## gas-phase dissociative ionization e⁻ + Mo(NtBu)2(NMe2)2 → Mo(NtBu)2(NMe2) + NMe2⁺ + 2 e⁻
PBE0-D3(BJ)//ωB97X-D3(BJ) results
remark: not checked against measurements; a ground state's spin is unsure; the ion is taken intact, though it has a lower isomer
thermochemical threshold Eth(0 K): 11.81 eV

## gas-phase dissociative ionization e⁻ + InH3(OMe2) → InH3 + Me2O⁺ + 2 e⁻
ωB97M-V//ωB97X-D3(BJ) results
remark: not checked against measurements
thermochemical threshold Eth(0 K): 10.31 eV

## the gas-phase ion-pair formation e⁻ + HfF(OH)2 → Hf(OH)2⁺ + F⁻ + e⁻
ωB97M-V//ωB97X-D3(BJ) results
remark: not checked against measurements
thermochemical threshold Eth(0 K): 9.89 eV

## gas-phase reaction e + CHF₂I → CHFI + F⁺ + 2e
B2GP-PLYP-D3(BJ)//ωB97X-D3(BJ) results
remark: this method's mean absolute error is over its lab check's limit
thermochemical threshold Eth(0 K): 22.23 eV

## the gas-phase dissociative electron attachment e⁻ + Se(NEtMe)(OH) → Se(OH) + NEtMe⁻
PBE0-D3(BJ)//ωB97X-D3(BJ) results
remark: not checked against measurements
thermochemical threshold Eth(0 K): 1.67 eV

## gas-phase dissociative ionization e⁻ + Al(MeCp)Me → Al(MeCp)⁺ + CH3 + 2 e⁻
B2GP-PLYP-D3(BJ)//ωB97X-D3(BJ) results
remark: not checked against measurements
thermochemical threshold Eth(0 K): 8.43 eV

## gas-phase dissociative ionization e⁻ + Nb(vinyl)F4 → NbF4 + C2H3⁺ + 2 e⁻
ωB97M-V//ωB97X-D3(BJ) results
remark: not checked against measurements
thermochemical threshold Eth(0 K): 11.12 eV

## ion-pair production in the gas phase (e + WCl₃ → WCl₂⁺ + Cl⁻ + e)
r2SCAN-D4//ωB97X-D3(BJ) results
remark: not checked against measurements
thermochemical threshold Eth(0 K): 8.87 eV

## gas-phase dissociative electron attachment e⁻ + SiCl(OMe)2 → SiCl(OMe) + OCH3⁻
ωB97M-V//ωB97X-D3(BJ) results
remark: not checked against measurements
thermochemical threshold Eth(0 K): 1.19 eV

## reaction SnCl(OH)₃(g) + e⁻ → SnCl(OH)₂⁻(g) + OH(g)
r2SCAN-D4//ωB97X-D3(BJ) results
remark: not checked against measurements
thermochemical threshold Eth(0 K): 0.21 eV

## ion-pair process e⁻ + SiH(NiPr₂)(g) → SiH⁻(g) + NiPr₂⁺(g, rearranged) + e⁻
B2GP-PLYP-D3(BJ)//ωB97X-D3(BJ) results
remark: not checked against measurements
thermochemical threshold Eth(0 K): 7.94 eV

## gas-phase dissociative ionization e⁻ + SnHMe → SnH⁺ + CH3 + 2 e⁻
CCSD(T)//ωB97X-D3(BJ) results
remark: not checked against measurements
thermochemical threshold Eth(0 K): 9.60 eV